Calculated properties

Ti₈CuAg₃ (P4/mmm, #123) by r2SCAN → intraband plasma frequency Ω_p 3.0 eV, Fermi-surface rms of the electron group velocity 0.33 ×10⁶ m/s, ω_log 16 meV, coupling-weighted RMS phonon energy 21 meV, product λ⟨ω²⟩ of electron-phonon coupling strength and mean-square phonon energy 150 meV², phonon energy at which the cumulative electron-phonon coupling λ(ω) reaches half its total 17 meV
CaBe2Ge2-type GdIr₂Si₂ by PBEsol → Drude plasma frequency for carriers of each spin separately 2.7 eV, DOS at E_F per spin channel 0.26 per eV per atom, electron–phonon coupling constant λ for each spin channel 0.58, λ_tr (each spin) 0.61
ThNiSi (I4₁md, #109) by PBEsol with spin–orbit coupling → intraband plasma frequency Ω_p 2.9 eV, Fermi-surface rms of the electron group velocity 0.25 ×10⁶ m/s, Fermi-level density of states g(E_F) summed over spin 0.95 per eV per atom, λ_ep 0.64, electron–phonon transport coupling constant λ_tr 0.65, phonon energy at 50% of the integrated transport EPC strength λ_tr 12 meV
Zr₆CuBi₂ (P6̄2m, #189) by r2SCAN → intraband plasma frequency Ω_p 2.8 eV, Fermi-surface rms of the electron group velocity 0.30 ×10⁶ m/s, ω_log 15 meV, coupling-weighted RMS phonon energy 17 meV, product λ⟨ω²⟩ of electron-phonon coupling strength and mean-square phonon energy 110 meV², phonon energy at which the cumulative electron-phonon coupling λ(ω) reaches half its total 17 meV
hexagonal close-packed osmium by PBEsol with spin–orbit coupling → a-axis plasma energy 7.6 eV, plasma energy along the c axis 9.0 eV
Ti₂Ta₂In (I4/mmm, #139) by r2SCAN → intraband plasma frequency Ω_p 4.5 eV, Fermi-surface rms of the electron group velocity 0.39 ×10⁶ m/s, ω_log 15 meV, coupling-weighted RMS phonon energy 18 meV, product λ⟨ω²⟩ of electron-phonon coupling strength and mean-square phonon energy 170 meV², phonon energy at which the cumulative electron-phonon coupling λ(ω) reaches half its total 15 meV
Ti₂MnPt (P4/mmm, #123) by r2SCAN → a-axis plasma energy 5.2 eV, plasma energy along the c axis 3.6 eV
ZrTe₄ (P4/mcc, #124) by r2SCAN → intraband plasma frequency Ω_p 1.7 eV, Fermi-surface rms of the electron group velocity 0.41 ×10⁶ m/s, ω_log 10 meV, coupling-weighted RMS phonon energy 13 meV, product λ⟨ω²⟩ of electron-phonon coupling strength and mean-square phonon energy 33 meV², phonon energy at which the cumulative electron-phonon coupling λ(ω) reaches half its total 12 meV
Fe₃AlSi₂ (P4/mmm, #123) by r2SCAN → intraband plasma frequency Ω_p 4.9 eV, Fermi-surface rms of the electron group velocity 0.41 ×10⁶ m/s, Fermi-level density of states g(E_F) summed over spin 0.57 per eV per atom, λ_ep 0.20, electron–phonon transport coupling constant λ_tr 0.23, phonon energy at 50% of the integrated transport EPC strength λ_tr 32 meV
LaBiS (P4/nmm) by r2SCAN → intraband plasma frequency Ω_p 5.1 eV, Fermi-surface rms of the electron group velocity 1.49 ×10⁶ m/s, Fermi-level density of states g(E_F) summed over spin 0.13 per eV per atom, λ_ep 0.25, electron–phonon transport coupling constant λ_tr 0.32, phonon energy at 50% of the integrated transport EPC strength λ_tr 13 meV
YCoAl₂ (Cmcm, #63) by r2SCAN → intraband plasma frequency Ω_p 3.7 eV, Fermi-surface rms of the electron group velocity 0.35 ×10⁶ m/s, Fermi-level density of states g(E_F) summed over spin 0.75 per eV per atom, λ_ep 0.44, electron–phonon transport coupling constant λ_tr 0.45, phonon energy at 50% of the integrated transport EPC strength λ_tr 19 meV
YNiC₂ (Amm2, #38) by r2SCAN → intraband plasma frequency Ω_p 3.2 eV, Fermi-surface rms of the electron group velocity 0.42 ×10⁶ m/s, ω_log 25 meV, coupling-weighted RMS phonon energy 43 meV, product λ⟨ω²⟩ of electron-phonon coupling strength and mean-square phonon energy 980 meV², phonon energy at which the cumulative electron-phonon coupling λ(ω) reaches half its total 23 meV
hafnium tin carbide MAX phase (P6₃/mmc, #194) by r2SCAN → a-axis plasma energy 5.9 eV, plasma energy along the c axis 3.9 eV
LiCaPb (P6̄m2, #187) by PBEsol with spin–orbit coupling → intraband plasma frequency Ω_p 2.1 eV, Fermi-surface rms of the electron group velocity 0.37 ×10⁶ m/s, ω_log 11 meV, coupling-weighted RMS phonon energy 17 meV, product λ⟨ω²⟩ of electron-phonon coupling strength and mean-square phonon energy 83 meV², phonon energy at which the cumulative electron-phonon coupling λ(ω) reaches half its total 8.7 meV
Ba₂PtIrN₂ (Pmmm, #47) by r2SCAN → a-axis plasma energy 5.9 eV, plasma frequency along the b axis 5.4 eV, plasma energy along the c axis 1.7 eV
antiperovskite Y₃SnC by r2SCAN → intraband plasma frequency Ω_p 3.1 eV, Fermi-surface rms of the electron group velocity 0.45 ×10⁶ m/s, ω_log 18 meV, coupling-weighted RMS phonon energy 26 meV, product λ⟨ω²⟩ of electron-phonon coupling strength and mean-square phonon energy 180 meV², phonon energy at which the cumulative electron-phonon coupling λ(ω) reaches half its total 17 meV
HfRuIrIn (F4̄3m, #216) by PBEsol with spin–orbit coupling → intraband plasma frequency Ω_p 1.7 eV, Fermi-surface rms of the electron group velocity 0.41 ×10⁶ m/s, ω_log 15 meV, coupling-weighted RMS phonon energy 19 meV, product λ⟨ω²⟩ of electron-phonon coupling strength and mean-square phonon energy 13 meV², phonon energy at which the cumulative electron-phonon coupling λ(ω) reaches half its total 18 meV
CaAg4Zn2 (I4/mmm) by r2SCAN → a-axis plasma energy 5.9 eV, plasma energy along the c axis 6.4 eV
IrSb (P63/mmc) by r2SCAN → intraband plasma frequency Ω_p 6.7 eV, Fermi-surface rms of the electron group velocity 0.87 ×10⁶ m/s, Fermi-level density of states g(E_F) summed over spin 0.44 per eV per atom, λ_ep 0.89, electron–phonon transport coupling constant λ_tr 0.90, phonon energy at 50% of the integrated transport EPC strength λ_tr 6.9 meV
MgRu₆P₄ (P6̄m2, #187) by r2SCAN → a-axis plasma energy 2.9 eV, plasma energy along the c axis 4.2 eV
α-Ta2C (P-3m1) by r2SCAN → intraband plasma frequency Ω_p 3.8 eV, Fermi-surface rms of the electron group velocity 0.61 ×10⁶ m/s, ω_log 20 meV, coupling-weighted RMS phonon energy 36 meV, product λ⟨ω²⟩ of electron-phonon coupling strength and mean-square phonon energy 250 meV², phonon energy at which the cumulative electron-phonon coupling λ(ω) reaches half its total 18 meV
lanthanum monogermanide (Cmcm, #63) by r2SCAN → a-axis plasma energy 2.5 eV, plasma frequency along the b axis 3.2 eV, plasma energy along the c axis 3.1 eV
Ti₃C₂N (Immm, #71) by r2SCAN → intraband plasma frequency Ω_p 5.4 eV, Fermi-surface rms of the electron group velocity 0.67 ×10⁶ m/s, Fermi-level density of states g(E_F) summed over spin 0.25 per eV per atom, λ_ep 0.38, electron–phonon transport coupling constant λ_tr 0.47, phonon energy at 50% of the integrated transport EPC strength λ_tr 44 meV
Ti₄WIr₃ (I4/mmm, #139) by r2SCAN → intraband plasma frequency Ω_p 3.9 eV, Fermi-surface rms of the electron group velocity 0.41 ×10⁶ m/s, Fermi-level density of states g(E_F) summed over spin 0.52 per eV per atom, λ_ep 0.46, electron–phonon transport coupling constant λ_tr 0.47, phonon energy at 50% of the integrated transport EPC strength λ_tr 13 meV
Pr₃Cu₄Sn₄ (Immm, #71) by r2SCAN → intraband plasma frequency Ω_p 3.0 eV, Fermi-surface rms of the electron group velocity 0.60 ×10⁶ m/s, Fermi-level density of states g(E_F) summed over spin 0.20 per eV per atom, λ_ep 0.19, electron–phonon transport coupling constant λ_tr 0.19, phonon energy at 50% of the integrated transport EPC strength λ_tr 12 meV
ErNi₂P₂ (I4/mmm, #139) by r2SCAN → intraband plasma frequency Ω_p 4.3 eV, Fermi-surface rms of the electron group velocity 0.56 ×10⁶ m/s, Fermi-level density of states g(E_F) summed over spin 0.31 per eV per atom, λ_ep 0.28, electron–phonon transport coupling constant λ_tr 0.31, phonon energy at 50% of the integrated transport EPC strength λ_tr 19 meV
BaAuGe₃ (I4mm, #107) by PBEsol with spin–orbit coupling → a-axis plasma energy 5.6 eV, plasma energy along the c axis 2.5 eV
Ni₈Ir (I4/mmm, #139) by PBEsol → spin-resolved plasma frequency (majority channel) 4.3 eV, N(E_F) for majority spin 0.30 per eV per atom, e–ph coupling parameter λ_maj of majority-spin electrons 0.11, majority-spin transport electron-phonon coupling constant 0.11, ω_p for minority-spin electrons 2.7 eV, Fermi-level DOS of minority-spin electrons 1.32 per eV per atom
Co₂PdTe₄ (Fd3̄m, #227) by PBEsol with spin–orbit coupling → intraband plasma frequency Ω_p 2.4 eV, Fermi-surface rms of the electron group velocity 0.36 ×10⁶ m/s, ω_log 14 meV, coupling-weighted RMS phonon energy 19 meV, product λ⟨ω²⟩ of electron-phonon coupling strength and mean-square phonon energy 91 meV², phonon energy at which the cumulative electron-phonon coupling λ(ω) reaches half its total 15 meV
ScIr₂In (P4/mmm, #123) by r2SCAN → intraband plasma frequency Ω_p 3.3 eV, Fermi-surface rms of the electron group velocity 0.60 ×10⁶ m/s, ω_log 12 meV, coupling-weighted RMS phonon energy 17 meV, product λ⟨ω²⟩ of electron-phonon coupling strength and mean-square phonon energy 30 meV², phonon energy at which the cumulative electron-phonon coupling λ(ω) reaches half its total 13 meV
LaIn₂Ge (P4mm, #99) by r2SCAN → intraband plasma frequency Ω_p 3.7 eV, Fermi-surface rms of the electron group velocity 0.68 ×10⁶ m/s, Fermi-level density of states g(E_F) summed over spin 0.30 per eV per atom, λ_ep 0.35, electron–phonon transport coupling constant λ_tr 0.34, phonon energy at 50% of the integrated transport EPC strength λ_tr 12 meV
Zr7P4 (C2/m) by PBEsol → intraband plasma frequency Ω_p 2.0 eV, Fermi-surface rms of the electron group velocity 0.22 ×10⁶ m/s, Fermi-level density of states g(E_F) summed over spin 0.59 per eV per atom, λ_ep 0.38, electron–phonon transport coupling constant λ_tr 0.39, phonon energy at 50% of the integrated transport EPC strength λ_tr 19 meV